Simulation summary

Formula & Symmetry & Theory & Average distance d_avg from Rb to the 17 nearest atoms [Å] & Average distance d_avg from Cs to the 17 nearest atoms [Å] \\
\hline
Cs3RbPd2Se4 & Cm & HSE06 & 4.010 & 4.018 \\